Computed values

Calculations on WIr5Al4 [P4/mmm] with PET-OMat-S (machine-learned potential) yield a c$_{44}$ of 152.0 GPa, a Voigt-Reuss-Hill Poisson ratio ν$_{VRH}$ of 0.270, a longitudinal acoustic velocity (polycrystalline average) of 5.358 km s⁻¹, an isotropic aggregate V$_S$ of 3.006 km s⁻¹ and a Debye temperature from elastic constants of 413.3 K.